bare Ge(100), with buckled dimers (p(2×2)), Ti atom (bonded to 4 Cl, and to Ge of the surface) of intact adsorbed TiCl4, coverage 0.78 per nm² by r²SCAN ΔSCF on r²SCAN+rVV10 geometries (remark: not checked against measurements; less sure for a transition metal in a compound) → initial-state contribution to the Ti 2p3/2 core-level shift relative to Ti bonded to 4 Cl in gas-phase TiCl4 -0.95 eV
hydroxylated monoclinic HfO2(-111), with 2.3 terminal OH and 2.3 bridging OH per nm², Ti atom (bonded to 4 I, and to O of the surface) of intact adsorbed TiI4, coverage 0.76 per nm² by r²SCAN ΔSCF on r²SCAN+rVV10 geometries (remark: not checked against measurements; a bond of the surface opens; less sure for a transition metal in a compound) → initial-state part of the Ti 2p3/2 shift (relative to Ti bonded to 4 I in gaseous titanium tetraiodide) 0.07 eV
pristine anatase TiO2(101), surface Ti atom (bonded to 5 O, and to O of the adsorbate; 0.6 Å below the adsorbate-free surface's top heavy atom) beside intact adsorbed AlMe2(OiPr), surface concentration Γ = 0.86 nm⁻² by r²SCAN ΔSCF on r²SCAN+rVV10 geometries (remark: its lab check passed, but had no case like this; less sure for a transition metal in a compound) → initial-state term of ΔEB(Ti 2p3/2) relative to the substrate line -0.06 eV